Q: What does r²SCAN give for an O atom (bonded to 1 In, 1 Ga and 1 Zn; 1.97 Å from the defect) at interstitial H (charge +1; as a hydroxyl; nearest metals Zn at 2.4 Å, Zn at 2.4 Å, Zn at 2.6 Å, Ga at 2.8 Å and Zn at 2.8 Å) in a-In–Ga–Zn–O with cation ratio In:Ga:Zn = 1:3:6 (remark: not checked against measurements; a learned potential made the glass; includes a lasting rearrangement of the glass; without the cell's charged background, about 0.2 eV higher per unit of positive charge; with the core hole its sign may differ)?
A: The initial-state O 1s binding-energy shift (relative to its element's mean in the defect-free film) is 0.08 eV and the initial-state O 1s binding-energy shift (relative to the same atom without the defect) is 0.27 eV.

Task: estimate the r²SCAN+rVV10 result for diamond(100)-(2×1), with one H on each dimer atom, after adsorbing 1.0 O per nm² (1.01 nm² cell) (remark: a rebuilt layer, which a real surface needn't reach; this method missed its lab check on level shifts).
Answer: shift of the vacuum level from the unmodified surface (against the potential deep in the slab) 0.25 eV

Q: What does r²SCAN give for a Ga atom (neighbours O at 1.84, 1.88, 1.94, 1.95 and 2.30 Å; nearest metal Ga at 2.81 Å; 4.32 Å from the defect) at an O vacancy with one H 3.0 Å away (charge 0; as H on metal; the missing O was bonded to 3 Ga; the metals nearest to the vacant site are Ga at 1.6 Å, Ga at 1.8 Å, Ga at 2.2 Å, Ga at 3.5 Å and Ga at 3.5 Å) in a-In-Ga-O (cation ratio In:Ga = 1:5) (remark: not checked against measurements; a learned potential made the glass; this method's Ga and In couplings were 30 to 70% too small in two measured radicals; the isotropic part lacks core polarization; this form is never the stable one in HSE06)?
A: The isotropic ⁶⁹Ga hyperfine coupling is 76.0 MHz, the principal ⁶⁹Ga hyperfine value (smallest in size) is 73.6 MHz, the principal ⁶⁹Ga hyperfine value (middle in size) is 74.1 MHz and the principal ⁶⁹Ga hyperfine value (largest in size) is 80.4 MHz.

Task: estimate the HSE06 on r²SCAN geometries result for an O atom (neighbours Ga at 1.88 Å (which has 3 O), Ga at 1.91 Å (4 O), Ga at 2.04 Å (4 O); 2.8 Å from the defect) at an O vacancy holding one H (charge 0; as H on metal; the missing O was bonded to 2 Ga and 1 Zn; nearest metals Ga at 1.8 Å, Zn at 2.0 Å, Ga at 2.2 Å, Ga at 2.6 Å and Ga at 2.8 Å) in a-Ga-Zn-O (cation ratio Ga:Zn = 5:1) (remark: not checked against measurements; a learned potential made the glass; it may ionize in a larger cell; this form is never the stable one in HSE06).
Answer: isotropic ¹⁷O hyperfine coupling -134 MHz, principal ¹⁷O hyperfine value (smallest in size) -120 MHz, principal ¹⁷O hyperfine value (middle in size) -120 MHz and principal ¹⁷O hyperfine value (largest in size) -162 MHz

Task: estimate the PBEsol on rescaled r²SCAN geometries result for a freestanding 0.17-nm-thick (010)-oriented thin film of PdSi (space group Pnma) (1 atomic layer, 300 K, current along [001]) (remark: not checked against measurements; as cut, the layer is separate chains rather than a bonded sheet; partly reconstructed from the ideal cut).
Answer: ballistic conductance per width 2.23 G₀/nm, ballistic conductance per cross-sectional area 1.01 ×10¹⁵ S/m², ratio to the bulk's ballistic conductance per area 2.17 and ratio to the bulk's conductivity (at the same constant relaxation time) 1.13

Q: What does rev-vdW-DF2 give for the reaction Al(CH3)2Cl* → Al(CH3)Cl* + CH3* on Al-terminated Al3Ti(110) precovered with 15.0 F per nm² (1.4 nm² cell) (remark: the layer has a lower arrangement that the search missed; the barrier may be too high, as the path starts above the reactants' lowest state; the surface itself rearranges; the layer rearranges into a higher form than its reference, and a lower one may exist; may include a further rebuilding of the surface)?
A: The Al-C distance in the transition state (breaking bond) is 2.88 Å, the magnitude of the transition state's imaginary frequency (rigid slab) is 69 cm-1, the net Bader charge on the adsorbate in the transition state is 0.19 e and the zero-point correction to the forward barrier is 0.00 eV.

Task: estimate the LAK ΔSCF on r²SCAN geometries result for an In atom (neighbours O at 2.05, 2.15, 2.21, 2.25 and 2.32 Å; H at 1.94 Å; nearest metal In at 3.01 Å; 1.94 Å from the defect) at an O vacancy holding one H (charge +1; as H on metal; the missing O was bonded to 4 In; nearest metals In at 2.2 Å, In at 2.4 Å, In at 2.6 Å, In at 2.7 Å and Ga at 2.9 Å) in a-In-Ga-O (cation ratio In:Ga = 3:1) (remark: not checked against measurements; a learned potential made the glass; without the cell's charged background, about 0.2 eV higher per unit of positive charge).
Answer: core-level In 3d binding-energy shift (relative to its element's mean in the defect-free film) -0.07 eV

Q: What does r²SCAN ΔSCF on r²SCAN+rVV10 geometries give for a surface Zn atom (bonded to 4 O; 1.3 Å below the adsorbate-free surface's top heavy atom; one of 3 alike) beside reacted AlEt3 (split into C4H10Al (on O) and C2H5 (on Zn)) on hydroxylated wurtzite ZnO(0001), with 5.6 bridging OH per nm² (coverage 0.92 per nm²) (remark: its lab check passed, but had no case like this; the slab has an unscreened polarization field; other products may be lower)?
A: The final-state (screening) part of the Zn 2p3/2 shift (relative to the substrate's own line) is 0.20 eV.

Task: estimate the ωB97X-D3(BJ) result for the abstraction SiCl(CH3)3(g) + Br(g) → SiCl(CH2)(CH3)2(g) + HBr(g).
Answer: activation entropy at 298 K and 1 bar (from separated reactants, doublet path) -102.9 J/(mol K) and zero-point contribution to the activation enthalpy (from separated reactants, doublet path) -16.0 kJ/mol

Task: estimate the r²SCAN result for Sn diffusion by exchange with a vacancy in CMo2 (space group Pbcn) (on Mo's site, paired with a vacancy of Mo, axes a < c < b).
Answer: Bader charge of Sn (at the transition state) 0.68 e, magnetic moment of Sn (at the transition state) 0.01 μB, relaxation volume (at the transition state) 2.1 Å³, shortest Sn-C distance (at the transition state) 2.24 Å and shortest Sn-Mo distance (at the transition state) 2.65 Å

Task: estimate the rev-vdW-DF2 result for interstitial F in the Mo(100) subsurface (the most weakly bound atom of an adsorbed layer of 10.1 F atoms/nm² (8 per cell), with the others left on the surface, most stable site 2.15 to 4.3 Å deep).
Answer: largest displacement of a host atom (in the cell, from all its F atoms together) 0.58 Å and strain energy of the host lattice (in the cell, from all its F atoms together) 2.69 eV

Q: What does HSE06 on r²SCAN geometries give for an O atom (bonded to 1 In and 3 Zn; 3.52 Å from the defect) at an O vacancy holding one H (charge -1; as H on metal; the missing O was bonded to 2 In and 2 Zn; nearest metals Zn at 1.9 Å, In at 2.1 Å, Zn at 2.4 Å, In at 2.5 Å and Zn at 2.9 Å) in a-In-Zn-O (cation ratio In:Zn = 1:2) (remark: such values missed their lab check; a learned potential made the glass; it may ionize in a larger cell; metals trap two of the electrons, and in HSE06 such forms are almost never as stable as charge +1; includes a lasting rearrangement of the glass)?
A: The quadrupole coupling C_Q of ¹⁷O is -1.80 MHz.